oxygen vacancy (V_O) close to the interface between amorphous Y2O3 and amorphous SiO2, layer: amorphous SiO2, distance from interface 1: 5.6 Å, bonded atoms: 2 Si by HISS (remark: one site in one model; shallow levels aren't counted; includes a wider rearrangement of the stack) => equilibrium charge state for E_F = E_VBM of a-Y2O3 2 e, stable charge state with the Fermi level at the conduction band minimum of a-Y2O3 0.00 e